Simulation summary

Within transition-state theory on r2SCAN+rVV10, WCl5 adsorbed on a full inhibitor layer of acetic acid (bound by AcOH + OH* → C2H3O2* + H2O; 5.4 per nm²), less one molecule per cell, on amorphous Al$_{2}$O$_{3}$ with 7.2 OH/nm² (1.11 nm² supercell) (remark: not checked against measurements; one patch of a glass that a learned potential made; the reference layer relaxed to a lower form; the slab has a lower form; with estimated vibrations) is found to have a Arrhenius activation energy of molecular desorption (400 °C) of 1.46 eV, a log10 of the prefactor of molecular desorption in s⁻¹ (400 °C) of 18.1, a log10 of the rate constant of molecular desorption in s⁻¹ (250 °C) of 4.0, a log10 of the rate constant of molecular desorption in s⁻¹ (400 °C) of 7.2 and a log10 of the rate constant of molecular desorption in s⁻¹ (550 °C) of 9.1. HfCl4 adsorbed on W(110), with half a layer of O in threefold hollows (2×1) (1.13 nm² cell) was studied in transition-state theory on rev-vdW-DF2//r2SCAN+rVV10 (remark: not checked against measurements), where its Arrhenius activation energy of molecular desorption (250 °C) equals 1.65 eV, its log10 of the rate constant of molecular desorption in s⁻¹ (150 °C) equals -2.5, its log10 of the rate constant of molecular desorption in s⁻¹ (250 °C) equals 1.3, its log10 of the rate constant of molecular desorption in s⁻¹ (350 °C) equals 3.8 and its log10 of the rate constant of molecular desorption in s⁻¹ (450 °C) equals 5.6. ZrCl4 adsorbed on a full inhibitor layer of (dimethylamino)trimethylsilane (bound by SiMe3(NMe2) + H* → SiC3H9* + C2H7N; 2.8 per nm²), less one molecule per cell, on amorphous SiO2 with 4.1 OH per nm² (1.45 nm² cell) was studied in transition-state theory on optB88-vdW//r2SCAN+rVV10 (remark: not checked against measurements; one patch of a glass that a learned potential made; the slab has a lower form; with estimated vibrations), where its Arrhenius activation energy of molecular desorption (250 °C) equals 1.01 eV, its log10 of the rate constant of molecular desorption in s⁻¹ (150 °C) equals 5.4, its log10 of the rate constant of molecular desorption in s⁻¹ (250 °C) equals 7.7 and its log10 of the rate constant of molecular desorption in s⁻¹ (350 °C) equals 9.2. Tetrakis(dimethylamido)titanium adsorbed on a full inhibitor layer of aniline (bound by aniline → C6H6N* + ½ H2; 1.9 per nm²), less one molecule per cell, on bare Ru(0001) (1.57 nm² cell) was studied in transition-state theory on r2SCAN+rVV10 (remark: not checked against measurements; with estimated vibrations), where its Arrhenius activation energy of molecular desorption (250 °C) equals 2.89 eV, its log10 of the prefactor of molecular desorption in s⁻¹ (250 °C) equals 23.8, its log10 of the rate constant of molecular desorption in s⁻¹ (150 °C) equals -10.6, its log10 of the rate constant of molecular desorption in s⁻¹ (250 °C) equals -4.0 and its log10 of the rate constant of molecular desorption in s⁻¹ (350 °C) equals 0.4. Acetic acid adsorbed on amorphous HfO$_{2}$ with 6.7 OH/nm² (1.19 nm² supercell) was studied in transition-state theory on optB88-vdW//r2SCAN+rVV10 (remark: not checked against measurements; one patch of a glass that a learned potential made), where its Arrhenius activation energy of molecular desorption (250 °C) equals 1.22 eV, its log10 of the rate constant of molecular desorption in s⁻¹ (150 °C) equals 3.0, its log10 of the rate constant of molecular desorption in s⁻¹ (250 °C) equals 5.8, its log10 of the rate constant of molecular desorption in s⁻¹ (350 °C) equals 7.7 and its log10 of the rate constant of molecular desorption in s⁻¹ (450 °C) equals 9.0. Within transition-state theory on rev-vdW-DF2//r2SCAN+rVV10, aniline adsorbed on bare TiN(100) (1.16 nm² cell) (remark: not checked against measurements) is found to have a Arrhenius activation energy of molecular desorption (250 °C) of 1.06 eV, a log10 of the rate constant of molecular desorption in s⁻¹ (150 °C) of 5.0, a log10 of the rate constant of molecular desorption in s⁻¹ (250 °C) of 7.5, a log10 of the rate constant of molecular desorption in s⁻¹ (350 °C) of 9.1 and a log10 of the rate constant of molecular desorption in s⁻¹ (450 °C) of 10.2. Tetrakis(dimethylamido)hafnium adsorbed on a full inhibitor layer of bis(dimethylamino)dimethylsilane (bound by SiMe2(NMe2)2 + H* → SiC4H12N* + C2H7N; 2.0 per nm²), less one molecule per cell, on OH- and NH-terminated β-Si$_{3}$N$_{4}$(0001) (6.0 OH/nm², 6.0 NH/nm²) (1.50 nm² supercell) was studied in transition-state theory on ωB97M-V//r2SCAN+rVV10 (remark: not checked against measurements; the slab has a lower form; with estimated vibrations), where its Arrhenius activation energy of molecular desorption (250 °C) equals 1.08 eV, its log10 of the rate constant of molecular desorption in s⁻¹ (150 °C) equals 6.2, its log10 of the rate constant of molecular desorption in s⁻¹ (250 °C) equals 8.7 and its log10 of the rate constant of molecular desorption in s⁻¹ (350 °C) equals 10.3. Within transition-state theory on r2SCAN+rVV10, ethanethiol adsorbed on bare Mo(110) (1.12 nm² cell) is found to have a Arrhenius activation energy of molecular desorption (250 °C) of 1.82 eV, a log10 of the prefactor of molecular desorption in s⁻¹ (250 °C) of 17.3, a log10 of the rate constant of molecular desorption in s⁻¹ (150 °C) of -4.4, a log10 of the rate constant of molecular desorption in s⁻¹ (250 °C) of -0.2, a log10 of the rate constant of molecular desorption in s⁻¹ (350 °C) of 2.6 and a log10 of the rate constant of molecular desorption in s⁻¹ (450 °C) of 4.6.